{"formula": "Mg₃Pt₂Zr", "sg": "No. 26", "xc": "r²SCAN", "elastic constant (C44) [GPa]": 19.0, "elastic constant (C55) [GPa]": 52.3, "elastic constant (C66) [GPa]": 29.8}
{"formula": "AgMn₂Pt₉", "sg": "No. 123", "xc": "r²SCAN", "mean Bader charge (Mn) [e]": 1.14, "mean Bader charge (Pt) [e]": -0.29, "mean Bader charge (Ag) [e]": 0.33}
{"formula": "AsBiGa₂", "sg": "No. 160", "xc": "r2SCAN+rVV10", "shear modulus [GPa]": 30.9, "Young's modulus [GPa]": 78.1, "Poisson ratio": 0.27, "density [g/cm³]": 6.54, "hydrostatic bulk modulus [GPa]": 55.5, "universal anisotropy index": 0.48}
{"formula": "Br₈CoNa₆", "sg": "No. 166", "xc": "r2SCAN+U+rVV10", "nearest neighbours (Co–Br) [Å]": 2.65, "nearest neighbours (Na–Br) [Å]": 2.92}
{"formula": "Ba2AlGeP", "sg": "P21/m", "xc": "r2SCAN+rVV10", "distance to the next valence band [eV]": 0.37}
{"formula": "B₄Co₅Sr₂", "sg": "No. 69", "xc": "r²SCAN", "volume [Å³ per atom]": 12.0}
{"formula": "C₁₁H₁₁BrS₃Si", "sg": "No. 2", "xc": "r2SCAN+rVV10", "electron mass (at 2° from a) [m_e]": 0.35, "electron mass (at 12° from [01−1]) [m_e]": 7.1, "electron mass (at 10° from [1−1−1]) [m_e]": 10}
{"formula": "Pt₄Sb₄Sr₃", "sg": "No. 71", "xc": "r2SCAN+rVV10", "unscreened plasma energy of free electrons [eV]": 3.60, "least unscreened plasma energy over polarisations [eV]": 2.96, "lowest plasmon [eV]": 13.50, "sunlight absorbed by an opaque piece [%]": 52, "daylight through a 10 nm film [%]": 44, "width of hyperbolic range [eV]": 0.00}